Compound, Space group, System, Method, Remark, Defect formation energy [eV]
Ga3Al2N2P3, I-4m2, "neutral N antisite on the P site (next to 4 Ga), 50-atom cell, μi = μi(pure element)", HSE06, -, 0.1
CaIn2TiO6, R3, "neutral Ca interstitial, 40-atom cell, μi = μi(pure element)", PBEsol, -, 0.7
Ba2V5O9, P4/mmm, "neutral O vacancy defect (site 4 of 4), 32-atom cell, μi = μi(pure element)", r2SCAN, doubtful, 5.3
Zr3Ni4Sb2As2, Fmm2, "neutral Sb vacancy defect, 33-atom cell, μi = μi(pure element)", r2SCAN+rVV10, doubtful: it includes the strain energy of another functional's geometry, 4.6
Ta5Al3, Fmmm, "neutral interstitial B, in the aluminum-rich limit, using a cell of 32 atoms", HSE06, doubtful: it includes the strain energy of another functional's geometry, 0.2
Ti3NTe, Cmcm, "neutral Ti vacancy defect (site 1 of 2), 30-atom cell, μi = μi(pure element)", r2SCAN+SOC, doubtful: it includes the strain energy of another functional's geometry, 2.2
YbCoIn5, P4/mmm, "neutral Co interstitial, 28-atom cell, μi = μi(pure element)", r2SCAN, -, 1.3
In4Ga4S3Se5, P3m1, "neutral In vacancy defect (site 4 of 4), 48-atom cell, μi = μi(pure element)", LDA, doubtful: it includes the strain energy of another functional's geometry, 2.9
In6AsSb5, Amm2, "neutral Sb vacancy defect (next to 6 In and 2 Sb), 24-atom cell, μi = μi(pure element)", HSE06, doubtful: it includes the strain energy of another functional's geometry, 0.6
Mg2Sc3Ni3, P6_3/mcm, "neutral Sc antisite on the Mg site, 32-atom cell, μi = μi(pure element)", HSE06, doubtful: it includes the strain energy of another functional's geometry, -0.1
Ba2Zr6O13, C2/m, "neutral Ba antisite on the Zr site (site 2 of 3), 42-atom cell, μi = μi(pure element)", PET-MAD-S 1.6 (machine-learned potential), -, -1.9
Ta3NbV2C3, Cm, "neutral C vacancy defect (next to 2 Nb, 3 Ta and 1 V), 27-atom cell, μi = μi(pure element)", PBEsol, -, 2.8
Y3Pt2Ni, P2_1/m, "neutral Y vacancy defect (next to 2 Ni and 5 Pt), 24-atom cell, μi = μi(pure element)", r2SCAN+rVV10, -, 4.0
Mg3In2SnO8, Cm, "neutral Mg antisite on the In site (site 1 of 2), 28-atom cell, μi = μi(pure element)", LDA, doubtful: it includes the strain energy of another functional's geometry, -0.1
Rb5Hg19, I4/m, "neutral Rb vacancy defect (17-fold site), in the rubidium-rich limit, using a cell of 24 atoms", vdW-DF-C09, doubtful: it includes the strain energy of another functional's geometry, 3.1
TiCu2Al, P63/mmc, "neutral Ti-on-Al antisite, 32-atom cell, from the pure elements", PBEsol, -, 1.6
HfZr2Pd4As4, P1, "neutral Zr interstitial, 33-atom cell, from the pure elements", HSE06, doubtful: it includes the strain energy of another functional's geometry, -1.8
Li3VOF5, P1, "neutral Li vacancy (site 2 of 3), 30-atom cell, from the pure elements", HSE06, doubtful: it includes the strain energy of another functional's geometry, 5.2
ZnCr2Te4, Fd-3m, "neutral Zn vacancy defect, 28-atom cell, μi = μi(pure element)", HSE06, doubtful: it includes the strain energy of another functional's geometry, 1.8
CdZn5S6, Cm, "neutral S vacancy defect (site 2 of 6), 24-atom cell, μi = μi(pure element)", PBEsol+D3(BJ), doubtful: it includes the strain energy of another functional's geometry, 3.8
Si5C3, I-42m, "neutral C antisite on the Si site (4-fold site), in the carbon-rich limit, using a cell of 32 atoms", SevenNet-0 (machine-learned potential), -, -2.0
HfVS2Se2, -, "neutral S vacancy defect (next to 1 Hf and 2 V) in a sheet, 36-atom cell, μi = μi(pure element)", r2SCAN, doubtful: it includes the strain energy of another functional's geometry, 1.3
Ir3Rh, P4/mmm, "neutral Ir vacancy defect (next to 12 Ir), in the iridium-rich limit, using a cell of 32 atoms", HSE06, doubtful: it includes the strain energy of another functional's geometry, 2.2
V2TaNb2C5, C2/m, "neutral C vacancy (next to 2 Nb and 4 V), 30-atom cell, from the pure elements", r2SCAN, -, 0.0